AuLi3S2 [Ibam, no. 72] was studied in DFT (r2SCAN), where its E_f equals -1.17 eV/atom.